{"compound": "Bi2HgS4", "space_group": "C2/m", "measured": "Bi2HgS4 (grumiplucite, C2/m): density 7 g/cm³ (calculated from X-ray cell)", "method": "DFT-r2SCAN", "crystal density [g/cm^3]": 5.96, "energy relative to competing phases [meV/atom]": 31, "cohesive energy of the solid [eV/atom]": 2.75}
{"compound": "CsPd2TlGe2", "space_group": "P4mm, #99", "method": "r2SCAN+rVV10", "crystal density [g/cm^3]": 7.43, "energy relative to competing phases [meV/atom]": 46, "cohesive energy of the solid [eV/atom]": 3.69, "density of states at the Fermi level [per eV per atom]": 0.31}
{"compound": "Na2BaTe2", "space_group": "P-3m1, #164", "method": "r2SCAN+rVV10", "crystal density [g/cm^3]": 4.03, "energy relative to competing phases [meV/atom]": 6, "cohesive energy of the solid [eV/atom]": 3.40}
{"compound": "PrRh3Ge7", "space_group": "R-3c, #167", "method": "DFT-r2SCAN", "crystal density [g/cm^3]": 8.44, "energy relative to competing phases [meV/atom]": 28, "density of states at the Fermi level [per eV per atom]": 0.21}
{"compound": "In2Ge2O7", "space_group": "Fd-3m", "method": "DFT-r2SCAN", "crystal density [g/cm^3]": 7.00, "energy relative to competing phases [meV/atom]": -8, "cohesive energy of the solid [eV/atom]": 4.79}
{"compound": "Na7Lu8AuS16", "space_group": "P2, #3", "method": "DFT-r2SCAN", "crystal density [g/cm^3]": 5.36, "energy relative to competing phases [meV/atom]": 21, "cohesive energy of the solid [eV/atom]": 4.91}
{"compound": "rock-salt LaP", "space_group": "Fm-3m", "measured": "density 5.22 g/cm³, cohesive energy 1050 kJ/mol (heats of formation)", "method": "r2SCAN+rVV10", "crystal density [g/cm^3]": 5.09, "energy relative to competing phases [meV/atom]": -237, "cohesive energy of the solid [eV/atom]": 5.71, "density of states at the Fermi level [per eV per atom]": 0.02}
{"compound": "BaIrB", "space_group": "P6_3/mmc, #194", "method": "DFT-r2SCAN", "crystal density [g/cm^3]": 9.40, "energy relative to competing phases [meV/atom]": 208, "cohesive energy of the solid [eV/atom]": 5.44, "density of states at the Fermi level [per eV per atom]": 0.41}